Computed values

With DFT (LDA), we obtain for Li1 Rh1 Se2 (P$\bar{3}$m1) (at 4 GPa) an average volume per atom of 16.1 Å3/atom.